DFT results

formula  symmetry  case  theory  remark  result
Pt3Cd3SnSb  Pm  -2% biaxial strain in the (100) plane  DFT (PBE)  -  strain energy per atom 5.300 meV per atom; avg. in-plane stress (+ = tension) -1.997 GPa
GeSi9  I-4  biaxially strained by -0.8% in the (001) plane  MACE-MPA-0 (machine-learned potential)  -  strain energy per atom 1.045 meV per atom; avg. in-plane stress (+ = tension) -1.007 GPa
O2Si  C2  biaxially strained by +2% in the (001) plane  DFT (LDA)  -  strain energy per atom 4.266 meV per atom; avg. in-plane stress (+ = tension) 2.080 GPa
CrNaO2  C2/m  biaxially strained by -1.5% in the (001) plane  MACE-MPA-0 (machine-learned potential)  doubtful  strain energy per atom 4.908 meV per atom; avg. in-plane stress (+ = tension) -4.964 GPa
Ge3N8Zr3  Imm2  +2% [001] uniaxial strain  DFT (PBE)  -  strain energy per atom 2.289 meV per atom; axial stress under uniaxial loading (tensile positive) 3.086 GPa
AlGa3In4N8  P-4  biaxially strained by +1% in the (001) plane  GFN1-xTB (tight binding)  -  strain energy per atom 1.036 meV per atom; avg. in-plane stress (+ = tension) 1.110 GPa
zinc blende InN  -  (001) biaxial strain, ε∥ = -3%, ε⊥ = 0  DFT (LDA)  -  strain energy per atom 29.52 meV per atom; avg. in-plane stress (+ = tension) -10.67 GPa
AlGaP2  P-4m2  (110) biaxial strain, ε∥ = +2.4%, ε⊥ = 0  PW91  -  strain energy per atom 12.98 meV per atom; avg. in-plane stress (+ = tension) 3.960 GPa
half-Heusler BiNiY  -  biaxially strained by +3% in the (001) plane  DFT (PBE)  -  strain energy per atom 21.15 meV per atom; avg. in-plane stress (+ = tension) 4.779 GPa
InP  -  +2.4% [001] uniaxial strain  rSCAN  -  strain energy per atom 2.710 meV per atom; axial stress under uniaxial loading (tensile positive) 1.555 GPa
As2CaCd2  P-3m1  biaxially strained by +1.5% in the (0001) plane  WC  -  strain energy per atom 4.183 meV per atom; avg. in-plane stress (+ = tension) 1.839 GPa
CdMg2O4Zn  P4mm  -0.8% [110] uniaxial strain  DFT (PBEsol)  -  strain energy per atom 0.380 meV per atom; axial stress under uniaxial loading (tensile positive) -1.342 GPa